{"compound": "Al2NP", "space_group": "P3m1, No. 156", "method": "SevenNet-0 (machine-learned potential)", "min. optical phonon freq. at Γ (imag. as negative) [1/cm]": 153.4}
{"compound": "Hf3SnS8", "space_group": "P-4m2", "method": "PET-OMat-S (machine-learned potential)", "V/N [A^3/atom]": 21.2}
{"compound": "Sr2ZrPbO6", "space_group": "Amm2, No. 38", "system": "using the Sr2ZrTiO6 cell parameters", "method": "PBE", "calculated min. direct gap [eV]": 2.107}
{"compound": "MoSnTe4", "space_group": "P3m1, No. 156", "method": "PET-OMat-S (machine-learned potential)", "remark": "doubtful: it includes the strain energy of another functional's geometry", "formation enthalpy [eV atom⁻¹]": 0.00}